r2SCAN+rVV10 run on SnHgCu2Te3S [Cm, No. 8] finished: rms displacement of S along the a axis at 298 K = 0.119 Å, square root of the b-axis mean-square displacement of S at 298 K = 0.115 Å, rms vibrational amplitude of sulfur in the c direction at 298 K = 0.113 Å
DFT-r2SCAN run on ordered K0.75Li0.25Si [Pnma, No. 62] finished: rms displacement of K along the a axis at 298 K = 0.171 Å, square root of the b-axis mean-square displacement of K at 298 K = 0.207 Å, rms vibrational amplitude of potassium in the c direction at 298 K = 0.165 Å, rms displacement of Li along the a axis at 298 K = 0.162 Å, square root of the b-axis mean-square displacement of Li at 298 K = 0.173 Å, rms vibrational amplitude of lithium in the c direction at 298 K = 0.210 Å
DFT-r2SCAN run on KAlAs2O7 [P-1] finished: rms displacement of K along the a axis at 298 K = 0.186 Å, square root of the b-axis mean-square displacement of K at 298 K = 0.193 Å, rms vibrational amplitude of potassium in the c direction at 298 K = 0.235 Å, rms displacement of Al along the a axis at 298 K = 0.071 Å, square root of the b-axis mean-square displacement of Al at 298 K = 0.068 Å, rms vibrational amplitude of aluminum in the c direction at 298 K = 0.075 Å
DFT-r2SCAN run on Al2CuSi2O7F2 [Pnma, No. 62] finished: rms displacement of Si along the a axis at 298 K = 0.056 Å, square root of the b-axis mean-square displacement of Si at 298 K = 0.053 Å, rms vibrational amplitude of silicon in the c direction at 298 K = 0.057 Å, rms displacement of O along the a axis at 298 K = 0.072 Å, square root of the b-axis mean-square displacement of O at 298 K = 0.063 Å, rms vibrational amplitude of oxygen in the c direction at 298 K = 0.075 Å
DFT-r2SCAN run on Bi2Ge3O9 [P63/m, No. 176] finished: rms vibrational amplitude of bismuth in the c direction at 298 K = 0.082 Å, u_rms of Bi perpendicular to c at 298 K = 0.095 Å, rms vibrational amplitude of germanium in the c direction at 298 K = 0.087 Å, u_rms of Ge perpendicular to c at 298 K = 0.075 Å, rms vibrational amplitude of oxygen in the c direction at 298 K = 0.141 Å, u_rms of O perpendicular to c at 298 K = 0.117 Å
DFT-r2SCAN run on Lu3AlO6 [R-3] finished: rms vibrational amplitude of lutetium in the c direction at 298 K = 0.062 Å, u_rms of Lu perpendicular to c at 298 K = 0.057 Å, rms vibrational amplitude of aluminum in the c direction at 298 K = 0.065 Å, u_rms of Al perpendicular to c at 298 K = 0.061 Å, rms vibrational amplitude of oxygen in the c direction at 298 K = 0.074 Å, u_rms of O perpendicular to c at 298 K = 0.069 Å
r2SCAN+rVV10 run on Ba3Se2S [P-3m1] finished: rms vibrational amplitude of barium in the c direction at 298 K = 0.101 Å, u_rms of Ba perpendicular to c at 298 K = 0.099 Å, rms vibrational amplitude of selenium in the c direction at 298 K = 0.104 Å, u_rms of Se perpendicular to c at 298 K = 0.103 Å, rms vibrational amplitude of sulfur in the c direction at 298 K = 0.107 Å, u_rms of S perpendicular to c at 298 K = 0.104 Å
r2SCAN+rVV10 run on SrCaMgSbAs [Cmc21] finished: rms displacement of Mg along the a axis at 298 K = 0.094 Å, square root of the b-axis mean-square displacement of Mg at 298 K = 0.107 Å, rms vibrational amplitude of magnesium in the c direction at 298 K = 0.115 Å, rms displacement of Sb along the a axis at 298 K = 0.087 Å, square root of the b-axis mean-square displacement of Sb at 298 K = 0.094 Å, rms vibrational amplitude of antimony in the c direction at 298 K = 0.111 Å
DFT-r2SCAN run on RbBi(SCN)4 [P21212] finished: rms displacement of Rb along the a axis at 298 K = 0.188 Å, square root of the b-axis mean-square displacement of Rb at 298 K = 0.199 Å, rms vibrational amplitude of rubidium in the c direction at 298 K = 0.207 Å, rms displacement of Bi along the a axis at 298 K = 0.139 Å, square root of the b-axis mean-square displacement of Bi at 298 K = 0.125 Å, rms vibrational amplitude of bismuth in the c direction at 298 K = 0.148 Å
DFT-r2SCAN run on vimsite (calcium metaborate dihydrate) finished: rms displacement of B along the a axis at 298 K = 0.085 Å, square root of the b-axis mean-square displacement of B at 298 K = 0.088 Å, rms vibrational amplitude of boron in the c direction at 298 K = 0.074 Å, rms displacement of O along the a axis at 298 K = 0.098 Å, square root of the b-axis mean-square displacement of O at 298 K = 0.099 Å, rms vibrational amplitude of oxygen in the c direction at 298 K = 0.097 Å
r2SCAN+rVV10 run on ZnKAs [P63/mmc, No. 194] finished: rms vibrational amplitude of potassium in the c direction at 298 K = 0.124 Å, u_rms of K perpendicular to c at 298 K = 0.136 Å, rms vibrational amplitude of zinc in the c direction at 298 K = 0.114 Å, u_rms of Zn perpendicular to c at 298 K = 0.099 Å, rms vibrational amplitude of arsenic in the c direction at 298 K = 0.147 Å, u_rms of As perpendicular to c at 298 K = 0.090 Å
DFT-r2SCAN run on rhombohedral calcium monouranate finished: rms vibrational amplitude of calcium in the c direction at 298 K = 0.071 Å, u_rms of Ca perpendicular to c at 298 K = 0.079 Å, rms vibrational amplitude of uranium in the c direction at 298 K = 0.054 Å, u_rms of U perpendicular to c at 298 K = 0.055 Å, rms vibrational amplitude of oxygen in the c direction at 298 K = 0.076 Å, u_rms of O perpendicular to c at 298 K = 0.079 Å
DFT-r2SCAN run on Al3Fe3Mn2 [Immm, No. 71] finished: rms displacement of Mn along the a axis at 298 K = 0.072 Å, square root of the b-axis mean-square displacement of Mn at 298 K = 0.075 Å, rms vibrational amplitude of manganese in the c direction at 298 K = 0.074 Å, rms displacement of Fe along the a axis at 298 K = 0.069 Å, square root of the b-axis mean-square displacement of Fe at 298 K = 0.074 Å, rms vibrational amplitude of iron in the c direction at 298 K = 0.075 Å
r2SCAN+U run on RhFeCa3O6 [R-3c, No. 167] finished: rms vibrational amplitude of calcium in the c direction at 298 K = 0.081 Å, u_rms of Ca perpendicular to c at 298 K = 0.076 Å, rms vibrational amplitude of iron in the c direction at 298 K = 0.064 Å, u_rms of Fe perpendicular to c at 298 K = 0.069 Å, rms vibrational amplitude of rhodium in the c direction at 298 K = 0.052 Å, u_rms of Rh perpendicular to c at 298 K = 0.056 Å
DFT-r2SCAN run on RuInSr2O6 [P21/c, No. 14] finished: rms displacement of Sr along the a axis at 298 K = 0.085 Å, square root of the b-axis mean-square displacement of Sr at 298 K = 0.088 Å, rms vibrational amplitude of strontium in the c direction at 298 K = 0.085 Å, rms displacement of In along the a axis at 298 K = 0.061 Å, square root of the b-axis mean-square displacement of In at 298 K = 0.060 Å, rms vibrational amplitude of indium in the c direction at 298 K = 0.063 Å
r2SCAN+rVV10 run on InMg2CuSe4 [Cm, No. 8] finished: rms displacement of In along the a axis at 298 K = 0.130 Å, square root of the b-axis mean-square displacement of In at 298 K = 0.124 Å, rms vibrational amplitude of indium in the c direction at 298 K = 0.130 Å, rms displacement of Se along the a axis at 298 K = 0.126 Å, square root of the b-axis mean-square displacement of Se at 298 K = 0.121 Å, rms vibrational amplitude of selenium in the c direction at 298 K = 0.128 Å
r2SCAN+rVV10 run on 1T-rhodium ditelluride finished: rms vibrational amplitude of rhodium in the c direction at 298 K = 0.095 Å, u_rms of Rh perpendicular to c at 298 K = 0.092 Å, rms vibrational amplitude of tellurium in the c direction at 298 K = 0.102 Å, u_rms of Te perpendicular to c at 298 K = 0.095 Å
DFT-r2SCAN run on D019 Ti3In [P63/mmc] finished: rms vibrational amplitude of titanium in the c direction at 298 K = 0.075 Å, u_rms of Ti perpendicular to c at 298 K = 0.079 Å, rms vibrational amplitude of indium in the c direction at 298 K = 0.074 Å, u_rms of In perpendicular to c at 298 K = 0.070 Å
r2SCAN+U run on Ba3MnSb2O9 [P-3m1] finished: rms vibrational amplitude of oxygen in the c direction at 298 K = 0.091 Å, u_rms of O perpendicular to c at 298 K = 0.090 Å
r2SCAN+rVV10 run on NbS2F2 [P-1, No. 2] finished: rms displacement of F along the a axis at 298 K = 0.098 Å, square root of the b-axis mean-square displacement of F at 298 K = 0.094 Å, rms vibrational amplitude of fluorine in the c direction at 298 K = 0.111 Å
r2SCAN+U run on vanadium difluoride [P42/mnm, No. 136] finished: rms vibrational amplitude of vanadium in the c direction at 298 K = 0.076 Å, u_rms of V perpendicular to c at 298 K = 0.079 Å, rms vibrational amplitude of fluorine in the c direction at 298 K = 0.092 Å, u_rms of F perpendicular to c at 298 K = 0.116 Å
r2SCAN+rVV10 run on Bi2O2(TeO3) [Aem2] finished: rms displacement of O along the a axis at 298 K = 0.127 Å, square root of the b-axis mean-square displacement of O at 298 K = 0.142 Å, rms vibrational amplitude of oxygen in the c direction at 298 K = 0.125 Å
DFT-r2SCAN run on AlSrB3O7 [Cmme, No. 67] finished: rms displacement of B along the a axis at 298 K = 0.061 Å, square root of the b-axis mean-square displacement of B at 298 K = 0.056 Å, rms vibrational amplitude of boron in the c direction at 298 K = 0.056 Å, rms displacement of O along the a axis at 298 K = 0.066 Å, square root of the b-axis mean-square displacement of O at 298 K = 0.058 Å, rms vibrational amplitude of oxygen in the c direction at 298 K = 0.057 Å
DFT-r2SCAN run on 2H delafossite silver aluminium oxide finished: rms vibrational amplitude of silver in the c direction at 298 K = 0.062 Å, u_rms of Ag perpendicular to c at 298 K = 0.083 Å, rms vibrational amplitude of aluminum in the c direction at 298 K = 0.066 Å, u_rms of Al perpendicular to c at 298 K = 0.059 Å, rms vibrational amplitude of oxygen in the c direction at 298 K = 0.065 Å, u_rms of O perpendicular to c at 298 K = 0.067 Å